First-principles data

harmonic transition-state theory on optB88-vdW//rev-vdW-DF2 gives the surface reaction RuCl4(ads) + Al(ads) → RuCl3(ads) + AlCl(ads) on Ru(0001) (remark: the same calculation in rev-vdW-DF2 missed its lab check on barriers; further bonds break past the saddle) a log10(kf/s⁻¹) at 200 °C, per site at unit coverages of 9.7, a log10(kf/s⁻¹) at 300 °C, per site at unit coverages of 10.3, a log10(kf/s⁻¹) at 400 °C, per site at unit coverages of 10.6 and a common logarithm of the rate constant of the back reaction in s⁻¹ per site, at 300 °C and unit coverages of 6.2.
harmonic transition-state theory on RPBE//rev-vdW-DF2 predicts that the surface step MoO2(acac)* → MoO2* + acac* on the Mo(111) surface (acac: acetylacetonate) (remark: an earlier saddle may be higher; no saddle, and the path may rise further) has a log10 of the forward rate constant in s⁻¹ at 200 °C of 8.6, a log10 of the forward rate constant in s⁻¹ at 300 °C of 9.4, a log10 of the forward rate constant in s⁻¹ at 400 °C of 10.0 and a common logarithm of the rate constant of the back reaction in s⁻¹ per site, at 300 °C and unit coverages of 3.0.
harmonic transition-state theory on optB88-vdW//rev-vdW-DF2 gives the decomposition of surface-bound CHCHCHC(CH)CHC to surface-bound CCHCHC(CH)CHC and hydrogen adatom on Rh(111) (remark: the same calculation in rev-vdW-DF2 missed its lab check on barriers) a log10 of the forward rate constant in s⁻¹ at 200 °C of 9.0, a log10 of the forward rate constant in s⁻¹ at 300 °C of 9.8, a log10 of the forward rate constant in s⁻¹ at 400 °C of 10.3 and a common logarithm of the rate constant of the back reaction in s⁻¹ per site, at 300 °C and unit coverages of 8.2.